Calculated properties

## trigonal GeLaO₆Sb (P312)
HSE06 results
theoretical lowest direct bandgap: 5.77 eV

## Cu2ZnSiO4 (C2/c)
HSE06 results
theoretical lowest direct bandgap: 2.96 eV